## amorphous SiO2 with 4.1 OH per nm², PH3 adsorbed, 1.45 nm² cell, gas at 10 Pa
transition-state theory on r2SCAN+rVV10 results
remark: not checked against measurements; one patch of a glass that a learned potential made; the slab has a lower form
log10 of the equilibrium fractional coverage by the intact molecule, ignoring reactions (250 °C): -6.7

## amorphous Si3N4 with 4.3 NH2 and 4.3 NH per 100 Å² of surface, bis(ethylbenzene)molybdenum adsorbed on a full inhibitor layer of butanal (bound by butanal → C4H8O*; 0.9 per nm²), 1.16 nm² cell, gas at 10 Pa
transition-state theory on optB88-vdW//r2SCAN+rVV10 results
remark: not checked against measurements; crowded by its periodic images; one patch of a glass that a learned potential made; the slab has a lower form; with estimated vibrations
log10 of the equilibrium fractional coverage by the intact molecule, ignoring reactions (250 °C): -2.2